First-principles data

Rh (rhodium) (space group No. 225), W impurity on the (111) surface, surface: vicinal (332) (unreconstructed), step: B (close-packed, triangular microfacet), terrace width: 12.3 Å, coverage: 1 W/8.0 Å of step, configuration: step-attached adatom by DFT (PBEsol) -> height relative to the unrelaxed step edge -0.24 angstrom, lateral position relative to the bulk-terminated step edge (lower-terrace side positive) 2.13 angstrom, minimum W-Rh distance 2.43 angstrom
beta-silicon nitride (space group No. 176), boron replacing silicon neighboring carbon replacing nitrogen, 3-coordinate N site, mean N–Si bond length 1.73 Å, spin-only moments 1 μB (charge +1) and 0 μB (charge 0) by DFT (r2SCAN) (remark: such energies were too low in their lab check) -> vertical photoluminescence energy for electron capture at charge +1 2.82 eV, vertical photoionisation energy for hole release from charge state +1 2.17 eV